First-principles data

compound, symmetry, system, functional, remark, result
methylated amorphous SiO2 with 2.8 Si-CH3/nm² and 1.4 OH/nm² (model of SiOCH), -, "reaction O-H* + Ru(EtCp)2 → O-Ru(EtCp)* + EtCpH (Ru(EtCp)2 = bis(ethylcyclopentadienyl)ruthenium) at a full inhibitor layer of pivalic acid (bound by tBuCOOH + OH* → C5H9O2* + H2O; 0.7 per nm²), surface cell area 1.45 nm²", HSE06-D3(BJ)//r2SCAN+rVV10, not checked against measurements; one patch of a glass that a learned potential made; the slab may have a lower form, "transition-state energy (relative to the separated reactants) 1.92 eV; activation barrier (from the adsorbed state) 2.76 eV; shift of the transition-state energy by the inhibitor (inhibited less uninhibited surface, each at its best site) 0.67 eV; reaction energy (from the separated reactants to the adsorbed products) 1.14 eV; reaction energy (from the separated reactants to the separated products) 2.38 eV"
Ti at the Σ5 (001) twist grain boundary in bcc Mo, -, "substituting for Mo, 2.01 solute atoms per nm²", LAK + Landauer transport, the same calculation in r2SCAN missed its lab check on pure metals' clean boundaries; the solute hardly binds there; the solute's site lies off the boundary plane; may not be converged, specific resistance added to the clean boundary's 0.080 fΩ m²; specific resistance 1.27 fΩ m²; mean electron reflection probability 60.3 %; Landauer conductance per area 0.4751 ×10¹⁵ S/m²
otherwise H-covered Ge(001)-2×1, -, "reaction SiH3CH3(g) → SiH2CH3* + H* (dissociative adsorption) at the two atoms of one dimer (bare Ge and bare Ge), 2.56 nm² cell", r2SCAN+rVV10, this method missed its lab check on barriers, activation barrier (from the adsorbed state) 0.64 eV; transition-state energy (relative to the separated reactants) 0.15 eV; reverse barrier 1.89 eV; overall barrier (largest rise from any state to a later one) 0.64 eV
zinc-blende InP, F-43m, "vacancy of In next to a vacancy of P, charge 0, atom: In with 3 P at 2.49 to 2.52 Å, 3.1 Å from the defect", r2SCAN ΔSCF, "such values missed their lab check, which had only other elements; one k-point can split like atoms by about 0.3 eV", core-level In 3d binding-energy shift (relative to the perfect crystal) 0.69 eV; initial-state part of the In 3d shift (relative to the perfect crystal) 0.71 eV; final-state (screening) part of the In 3d shift (relative to the perfect crystal) -0.02 eV
wurtzite AlN, -, "P_i center, best-case growth conditions for incorporation, μ_P = 0 eV with the elemental standard state as zero", r2SCAN with HSE06 band edges, a lower state may be missing; not checked against measurements, formation energy with Fermi level at valence band top (charge +1) 5.38 eV; formation energy with Fermi level at valence band top (charge 0) 7.90 eV; formation energy with Fermi level at valence band top (charge -1) 11.47 eV; formation energy with Fermi level at valence band top (charge -2) 17.53 eV; formation energy with Fermi level at valence band top (charge -3) 23.03 eV; formation energy with Fermi level in mid gap 7.90 eV
amorphous-phase InGaZnO4, -, "O atom (bonded to 1 Ga and 3 Zn; 3.15 Å from the defect) at an O vacancy (charge 0; the missing O was bonded to 3 In and 1 Zn; nearest metals In at 1.7 Å, Zn at 1.7 Å, In at 2.3 Å, In at 2.6 Å and Ga at 3.6 Å)", HSE06 on r2SCAN geometries, such values missed their lab check; a learned potential made the glass, quadrupole coupling C_Q of ¹⁷O -2.95 MHz
NiSi, "Pnma, #62", "freestanding 0.67 nm (010) film, 4-atomic-layer slab, ordered F adsorption on the top side at a coverage of 3.5 × 10¹⁴ atoms/cm²", PBEsol on rescaled r2SCAN geometries, -, density of states at the Fermi level (per atom of the conductor) 0.370 states/(eV atom)
elementary step CH2C(CH2)C(CH2)CH2* + * → CH2C(CH)C(CH2)CH2* + H* on RuAl(100) with Al termination, -, -, r2SCAN+rVV10//rev-vdW-DF2, the same calculation in rev-vdW-DF2 missed its lab check, activation barrier from the adsorbed reactant 1.90 eV
C2H6_ad → 2 CH3_ad on Hf/N-terminated HfN(100), -, -, harmonic transition-state theory on r2SCAN+rVV10//rev-vdW-DF2, the same calculation in rev-vdW-DF2 missed its lab check on barriers; the program warned about an electronic state, "log10 of the forward rate constant in s⁻¹ (200 °C) -10.1; log10 of the forward rate constant in s⁻¹ (300 °C) -6.2; log10 of the forward rate constant in s⁻¹ (400 °C) -3.4; log10 of the backward rate constant in s⁻¹ (300 °C, per site at unit coverages) -15.9; log10 of the reaction probability per collision from the gas (300 °C) -17.5"
SrF2(111) facet, -, "ligand transfer F* + Al(CH3)3 → CH3* + AlF(CH3)2, which hands CH3 to a top Sr atom (originally bonded to 7 F), 1.29 nm² supercell", ωB97M-V//r2SCAN+rVV10, r2SCAN+rVV10 missed its lab check on barriers; no saddle was found; the ligand ends on another atom, activation barrier (from the adsorbed state) 2.75 eV
the reaction COOH* → CO* + OH* on Ru(10-15), -, -, harmonic transition-state theory on r2SCAN+rVV10//rev-vdW-DF2, the same calculation in rev-vdW-DF2 missed its lab check on barriers, "log10 of the forward rate constant in s⁻¹ (200 °C) 9.5; log10 of the forward rate constant in s⁻¹ (300 °C) 10.2; log10 of the forward rate constant in s⁻¹ (400 °C) 10.7; log10 of the backward rate constant in s⁻¹ (300 °C, per site at unit coverages) -2.1"
vacuum-separated HfO2 (001) slab containing 6 cation layers and constructed from the monoclinic structure (space group P21/c), -, "p(1×2) cell, clean slab", one-shot HSE06 on r2SCAN+rVV10 orbitals and geometries, not checked against measurements; the k-mesh can miss a band edge, ionisation energy (mean of both faces) 8.78 eV; electron affinity (mean of both faces) 2.90 eV; calculated band gap (counting any surface states) 5.88 eV